formula & space group & method & result \\
\hline
RbAcVS4 & No. 11 & r²SCAN+rVV10 & mh* (6° from a) 2.1 m_0; hole effective mass along the b axis 18 m_0; valence-band hole effective mass at an angle of 6° to the reciprocal axis c* 22 m_0 \\
RhPdSn4 & P4/mmm & r²SCAN & Vzz(Rh) 0.61 ×10²¹ V/m²; η of the EFG at Rh 0.00; Vzz(Pd) -0.13 ×10²¹ V/m²; η of the EFG at Pd 0.00; absolute value of eQV_zz/h at the palladium nucleus 2.12 MHz; highest ν_NQR(Pd) 0.637 MHz \\
CdHf2TeO8 & Cmmm & r²SCAN & electron effective mass m* 0.64 m_0 \\
BiInS2 & No. 156 & r²SCAN+rVV10 & volume 24.7 Å³ per atom \\